At the HISS level, an orthorhombic LaPdSn2(100) slab (Cmcm) (6.7 Å thick film) shows a calculated Eg of 0.00 eV. At the HSE06 level, a tetragonal AgSn4Sb5(100) slab (I4/mmm) (8.5 Å thick film) shows a calculated Eg of 0.00 eV.